Si–N bond cleavage by H3PO4 together with H3O⁺ in the silicon nitride cluster model Si(NHSiH3)2(NH2)-NH2 in aqueous solution, 3 further explicit waters, etchant at 1 mol/L, its parts already together, associative path / ωB97M-V/C-PCM//B3LYP-D4 (remark: this method missed its lab check) / Gibbs energy of the reactant complex relative to the separated reactants (25 °C): -12.7 kJ/mol / Gibbs energy of the first transition state relative to the separated reactants (Si-O forms, 25 °C): -12.4 kJ/mol / Gibbs energy of the intermediate relative to the separated reactants (adduct, 25 °C): -79.4 kJ/mol / Gibbs energy of the second transition state relative to the separated reactants (Si-N breaks, 25 °C): -58.8 kJ/mol / Gibbs energy of the product complex relative to the separated reactants (25 °C): -111.3 kJ/mol